rhombohedral Co₃Cu₃Sn₂ (R-3m) | PET-OMat-S (machine-learned potential) | lowest optical phonon at the zone centre (negative if imaginary): 34.42 cm⁻¹